Simulation summary

## Au(001) on top of Ta2O5(100)
r2SCAN+rVV10 results
remark: this method failed a lab check: a work of adhesion's change between two substrates
separation work: 0.65 J/m²
W_ad (capped at 2γ_metal): 0.65 J/m²
contact angle: 122 °

## YAg(110) on top of cubic GaN(110)
r2SCAN+rVV10 results
remark: this method failed a lab check: work of separation
ideal work of separation (W_sep): 2.44 J/m²

## PdCu3(110) on top of Ca2SiO4(010)
r2SCAN+rVV10 results
remark: this method failed a lab check: work of separation
ideal work of separation (W_sep): 1.24 J/m²

## cubic GaN(110) on top of cubic GeTe(100)
r2SCAN+rVV10 results
ideal work of separation (W_sep): 1.02 J/m²
shortest interatomic distance across the interface: 1.97 Å
interface dipole (ID): 0.03 eV

## Fd-3m PrPt2(100) on Cmcm YGe(001)
r2SCAN+rVV10 results
ideal work of separation (W_sep): 2.52 J/m²
shortest interatomic distance across the interface: 2.45 Å
ΔΦ (PrPt2 relative to YGe): 0.99 eV

## tetragonal YSi2(001) on top of TiRe(100)
r2SCAN+rVV10 results
ideal work of separation (W_sep): 5.28 J/m²
shortest interatomic distance across the interface: 2.40 Å
ΔΦ (YSi2 relative to TiRe): -0.17 eV

## SrCN2(01-12) on top of YCrO3(001)
r2SCAN+rVV10 results
ideal work of separation (W_sep): 1.45 J/m²
shortest interatomic distance across the interface: 2.39 Å
interface dipole (ID): -1.13 eV

## Ag(111) on top of GeF2(101)
r2SCAN+rVV10 results
remark: this method failed a lab check: work of separation
ideal work of separation (W_sep): 0.47 J/m²

## ZnSnSb2(110) on top of La2Hf2O7(110)
r2SCAN+rVV10 results
ideal work of separation (W_sep): 0.50 J/m²
shortest interatomic distance across the interface: 2.00 Å
interface dipole (ID): 1.11 eV

## Ba2NF(01-12) on top of BeO(10-10)
r2SCAN+rVV10 results
ideal work of separation (W_sep): 0.29 J/m²
shortest interatomic distance across the interface: 3.09 Å
interface dipole (ID): 0.15 eV

## Rh(111) on top of TiSi(210)
r2SCAN+rVV10 results
remark: this method failed its lab check
separation work: 4.82 J/m²
W_ad (capped at 2γ_metal): 4.82 J/m²
contact angle: 36 °

## InGaP2(112) [zincblende (110)] on top of GdTaO4(001)
r2SCAN+rVV10 results
ideal work of separation (W_sep): 0.70 J/m²
shortest interatomic distance across the interface: 1.93 Å
interface dipole (ID): 0.55 eV

## YSe(100) on top of rhombohedral BaTiO3(11-20)
r2SCAN+rVV10 results
remark: this method failed a lab check: work of separation
ideal work of separation (W_sep): 1.63 J/m²

## Zr3AlN(001) on top of Er(10-11)
r2SCAN+rVV10 results
ideal work of separation (W_sep): 2.68 J/m²
shortest interatomic distance across the interface: 2.94 Å
ΔΦ (Zr3AlN relative to Er): 0.60 eV

## Cu(001) on top of GaN(10−10)
r2SCAN+rVV10 results
remark: this method failed its lab check
separation work: 2.14 J/m²
W_ad (capped at 2γ_metal): 2.14 J/m²
contact angle: 87 °

## Bi2Te3(0001) on top of Bi2In4S9(001)
r2SCAN+rVV10 results
ideal work of separation (W_sep): 0.32 J/m²
shortest interatomic distance across the interface: 3.43 Å
interface dipole (ID): -0.22 eV